First-principles data

| formula | symmetry | case | theory | remark | electron affinity χ [eV] |
|---|---|---|---|---|---|
| bismuth pyrotitanate | C2/m | (110)-oriented surface, 11.2 Å thick film | vdW-DF3-opt2 | - | 4.03 |
| MgPb₂S₃ | P-3m1 | (10-10)-oriented surface, 13.8 Å thick film | r²SCAN | - | 3.63 |
| copper(II) tantalate | P-1 | (100)-oriented surface, 3.6 Å thick film | GGA-PBEsol | not the ground state | 5.58 |
| K2BC3N3 | Fdd2 | (010) surface, 13.3 Å film | r2SCAN+rVV10 | - | 1.28 |